Calculated properties

AuAgS2 in No. 14; SG4; computed maximum gap around the Fermi energy 0.439 eV; computed gap between the highest occupied and lowest unoccupied levels 0.439 eV
CuScSe2 in No. 156, Ni_{Cu}, 1 in every 9 substituted; HSE06; computed maximum gap around the Fermi energy 1.341 eV; computed gap between the highest occupied and lowest unoccupied levels 0.000 eV